Computed values

PBEsol gives a (11-20)-oriented trigonal ZrLi2F6 surface (10.0 Å film) an ionization potential of 8.2 eV. LDA gives a (001)-oriented SrTeO4 surface (C2/c) (4.1 Å film) an ionization potential of 6.1 eV. PBEsol gives the (010) surface of BaCuSbSe3 (P21/m) (6.2 Å film) an ionization potential of 4.2 eV. WC predicts that the (001) surface of ZnO2 (Pa-3) (9.8 Å film) has an ionization potential of 5.2 eV. LDA gives a (010)-oriented HgCd4S4Te surface (Cm) (8.4 Å film) an ionization potential of 5.9 eV. N12 gives a two-dimensional structure of Ac2SiBr2 (P-3m1) (2 layers) an ionization potential of 4.5 eV. PBEsol gives the (0001) surface of SnBr2 (P63/m) (8.8 Å film) an ionization potential of 6.3 eV. HSE06 predicts that a (100) surface slab of PtCoSr2O6 (about 8 Å thick, with S for the outermost O) has an ionization potential of 6.7 eV. r2SCAN gives a (100)-oriented ZnSe surface (Pmmn) (6.0 Å film) an ionization potential of 6.2 eV. As measured, ZnSe (phase not stated) has an ionisation energy of 6.82 eV (photothreshold). HISS predicts that P substituting for N in a sheet of HfNAt (1 in 8) (remark: doubtful) has an ionization potential of 5.8 eV. HLE16 predicts that a (110)-oriented ZnHgSe2 surface (I-42d) (10.4 Å film) has an ionization potential of 7.1 eV. TPSS predicts that a (010)-oriented SnSi6C surface (Cm) (5.5 Å film) has an ionization potential of 4.9 eV. PBEsol predicts that a (010)-oriented Cd5S2Se2Te surface (Cm) (6.4 Å film) has an ionization potential of 5.6 eV. PBEsol gives a (010)-oriented CdMgTe2 surface (Cm) (6.9 Å film) an ionization potential of 5.5 eV. r²SCAN+SOC predicts that a (11-20)-oriented Sn2Pb2MgS5 surface (R3m) (8.0 Å film) has an ionization potential of 4.8 eV. r2SCAN predicts that a (11-20)-oriented SrGeF6 surface (R-3m) (10.7 Å film) has an ionization potential of 9.8 eV. LDA predicts that a (100) film of Zn2Ge3O8 (about 10 Å thick (on the ordered crystal's own axes), with Mg for the outermost Zn) has an ionization potential of 5.6 eV. MS0 gives a (11-20) surface slab of ScYRb2S4 (about 8 Å thick, with Cs for the outermost Rb) an ionization potential of 4.4 eV. LDA predicts that a (010)-oriented Sn2BaTe3 surface (P-1) (20.9 Å film) has an ionization potential of 5.4 eV. r2SCAN gives a (010)-oriented GaAgTe2 surface (P21/c) (4.1 Å film) an ionization potential of 5.6 eV. r2SCAN predicts that a (100)-oriented CuRbCl3 surface (I4/mmm) (6.8 Å film) has an ionization potential of 6.6 eV. PBEsol gives a (010)-oriented RbSbF3Br surface (P-1) (6.8 Å film) an ionization potential of 6.0 eV. PBEsol predicts that a (100)-oriented AgCl surface (P42/mnm) (10.6 Å film) has an ionization potential of 6.1 eV. Experiment gives AgCl (Fm-3m) an ionisation energy of 6 eV (photoemission threshold). rVV10 predicts that a two-dimensional structure of BiTe2 (C2/m) (1 layer) has an ionization potential of 5.0 eV.